Compound & Symmetry & System & Functional & Remark & Result \\
\hline
wurtzite ZnO & P63mc & Pd on Zn's site, net spin 2 μB at charge 0 and 1 μB at charge -1 & HISS & such values missed their lab check & reorganisation energy λ for q = 0, starting at the q = -1 equilibrium geometry 1.20 eV; Huang-Rhys parameter for charge state 0, from the relaxed geometry of charge state -1 35; accepting-mode phonon energy ħΩ for charge state 0, along the 0/-1 configuration coordinate 31 meV; reorganisation energy λ for q = -1, starting at the q = 0 equilibrium geometry 1.05 eV; Huang-Rhys parameter for charge state -1, from the relaxed geometry of charge state 0 42; accepting-mode phonon energy ħΩ for charge state -1, along the 0/-1 configuration coordinate 22 meV \\
α-quartz SiO2 & P3221 & interstitial Fe, net spin 3 μB at charge +1 and 4 μB at charge 0, in a metastable form at charge +1 & DD-r2SCAN & from an extrapolated curve; such values missed their lab check & reorganisation energy λ for q = 0, starting at the q = +1 equilibrium geometry 2.68 eV \\